DFT results

Crystal  Symmetry  Case  Functional  Remark  Result
clean Si(100)-p(2×2) with buckled dimers  -  one impact of a neutral 75 eV Ar atom, incident along the normal, on a line that passes 1.79 Å from Si at the top and 0.84 Å from Si 1.4 Å below the top, slab at 0 K  r2SCAN molecular dynamics  not checked against measurements; the slab is thin for this impact; one trajectory, not a mean  final kinetic energy of the scattered Ar atom 2.28 eV; percentage of initial kinetic energy retained by the reflected argon 3.0 %; angle between the outgoing direction of the reflected Ar and the surface normal 10 degrees; angle between the incident and final velocities of the scattered Ar 170 degrees
bilayer of a-HfO2 on top of a-In3GaZn2O8  -  In atom (bonded to 5 O at 2.05 to 2.34 Å and 1 F at 2.32 Å; bonded to the added F; 3.3 Å into the amorphous In3GaZn2O8 from the interface) at an O vacancy with added F (charge +1; 2.8 Å into the amorphous In3GaZn2O8 from the interface) in a stack  r2SCAN ΔSCF on HSE06 geometries  atoms' shifts narrowly missed their lab check; one small model of the interface  XPS binding-energy shift of In 3d from the same atom's defect-free value 0.40 eV
GaAs (gallium arsenide)  -  B_Ga–V_Ga center, charge -2, spin 1/2, about Cs symmetry, nucleus: As with 3 Ga at 2.42 to 2.45 Å, 3.78 Å from the atom with the most spin, mean of 2 alike  HSE  the isotropic part lacks core polarization; in a test radical the isotropic part was over 25% off the all-electron value  ⁷⁵As isotropic hfcc 119 MHz; axial component T of the As-75 hyperfine tensor (A∥ = a_iso + 2T) 11.5 MHz
ordered AlSb0.5As0.5  P-4m2  B_Sb, an ordered alloy, with the pure elements as reservoirs  rev-vdW-DF2 with HSE06 band edges  not checked against measurements  formation energy (EF = Eg/2) 1.96 eV; ground-state defect charge for EF − EV = Eg/2 -2 e
α-Al2O3  R-3c  Si on Al's site next to Zr on Al's site, charge +1, spin 1/2, about C1 symmetry, nucleus: Zr with 6 O at 1.99 to 2.19 Å, part of the defect and with the most spin  r2SCAN on HSE06 geometries  not checked against measurements; this charge is never the stable one  quadrupole interaction constant eQV_zz/h for zirconium-91 -45.6 MHz
alpha-quartz germanium dioxide  -  Al_Ge–F_O center, charge -1, spin 1/2, about C1 symmetry, nucleus: O with 1 Ge at 1.71 Å and 1 Al at 1.74 Å, 3.23 Å from the atom with the most spin  HSE  this charge is never the stable one  Np↑ − Np↓ in the atom's PAW sphere 0.004 electrons
gas-phase reaction YCl3 + HCOOH → Y(HCOO)Cl2 + HCl  -  -  PW6B95-D3(BJ)//ωB97X-D3(BJ)  the same calculation in ωB97M-V missed its lab check on activation energies; the saddle lies below the separated products  activation enthalpy at 298 K relative to the separated reactants on the singlet surface -73.1 kJ/mol
hydroxylated anatase TiO2(001), with 4.7 terminal OH per nm²  -  surface O atom (bonded to 2 Ti, and to Si of the adsorbate; 1.1 Å below the adsorbate-free surface's top heavy atom) beside intact adsorbed trisilylamine, coverage 0.78 per nm²  PBEsol ΔSCF on r2SCAN+rVV10 geometries  its lab check passed, but had no case like this; the real surface's full reconstruction is left out  O 1s BE (vs. E_vac of the adsorbate-free surface, one-point calibration to experiment) 536.51 eV; XPS chemical shift of O 1s from the substrate component 0.83 eV
Cr interstitial in hydrogenated amorphous silicon carbonitride (a-SiCN:H, 39 at.% H)  -  charge +3, Fermi level at mid-gap, mean over cells' lowest sites  r2SCAN+rVV10 on r2SCAN geometries  not checked against measurements; the glass is a bond-switching model; the glass settled further in some cells  solution energy referenced to bulk Cr 5.98 eV; solution energy relative to an isolated Cr atom 2.23 eV
amorphous GeS2 with one added Ni atom  -  mean over cells' lowest sites  r²SCAN  not checked against measurements; a learned potential made the glass; the guest binds to a flaw of the glass in some cells; charge or spin leaves the guest in some cells; inside a band  charge-state transition level (1+/2+) referenced to the VBM -0.11 eV
monoclinic hafnium oxide  -  C_O–Si_Hf center, on the O site with 4 Hf neighbours at a mean 2.20 Å, net spin 1 μB at charge +1 and 0 μB at charge 0  HSE  it has rearranged away from the named sites; one charge is never the lowest (negative U)  generalized coordinate change ΔQ, charge states +1/0 2.79 amu^½ Å; largest atomic displacement between the +1 and 0 charge states 0.15 Å
amorphous GeSe2  -  reaction Ge-Se + NH3 → Ge-NH2 + H-Se of one molecule with one Ge-Se bond, at one 2.38 Å bond picked as typical, with the attacked Ge bonded to 4 Se, and the leaving Se to 2 Ge at an angle of 80° to the bond  transition-state theory on r2SCAN+rVV10  not checked against measurements; a learned potential made the glass; a higher saddle may lie on the way; no tunnelling or back reaction  lg A at 25 °C (prefactor A in s⁻¹, incl. ZPVE contribution) 12.8; lg k at 400 °C (rate constant k in s⁻¹, reactant molecule already beside the bond) 0.5; log10(r/s⁻¹) for the per-bond rate r at 400 °C and an equilibrium gas pressure of 1 bar -1.7; lg A at 400 °C (prefactor A in s⁻¹, incl. ZPVE contribution) 11.8; lg k at 900 °C (rate constant k in s⁻¹, reactant molecule already beside the bond) 5.0; log10(r/s⁻¹) for the per-bond rate r at 900 °C and an equilibrium gas pressure of 1 bar 1.6
polar orthorhombic (Pca21) Hf0.5Zr0.5O2 with Mg on 6.25% of the cation sites and compensating vacancies on 3.12% of the O sites  -  (111) film at -2% biaxial strain, one quasi-random Hf15Zr15Mg2O62 cell  GGA-PBEsol  not checked against measurements  a 5.182 Å; b lattice parameter 5.016 Å; lattice constant c 5.033 Å
gas-phase addition WO2Cl2 + SiH3N(CH3)2 → WO(N(CH3)2)(SiH3O)Cl2  -  -  transition-state theory with Eckart tunneling on ωB97M-V//ωB97X-D3(BJ)  not checked against measurements; overstated, as the saddle lies below the reactants; may be far slower at low pressure  log₁₀ reaction probability per collision (100 °C, high-pressure limit) -5.5; log₁₀ reaction probability per collision (200 °C, high-pressure limit) -5.8; log₁₀ reaction probability per collision (300 °C, high-pressure limit) -6.1; log₁₀ reaction probability per collision (400 °C, high-pressure limit) -6.2
GaN (gallium nitride)  -  Hg_Ga, charge 0, spin 1/2, about Cs symmetry, nucleus: Ga with 4 N at 1.94 to 1.95 Å, 3.51 Å from the atom with the most spin  HSE  the isotropic part lacks core polarization  principal value of A(⁶⁹Ga) closest to zero -10.7 MHz; middle principal value of A(⁶⁹Ga) by magnitude -11.7 MHz; largest-magnitude principal value of the ⁶⁹Ga hyperfine tensor -11.9 MHz
OH-terminated a-InGaZnO4, reconstructed, then dosed with HF at 6.9 nm⁻²  -  recoil ejection of GaF2 from the surface, kick along the outward normal to the group GaF2 as a whole, which has 2 Ga-O bonds to the surface and whose Ga lies 1.08 Å below the highest atom, 1.16 nm² cell at 0 K  HSE06 on r2SCAN geometries  not checked against measurements; a learned potential made the glass  energy cost of removing a neutral GaF2 group with both fragment and surface held rigid 7.03 eV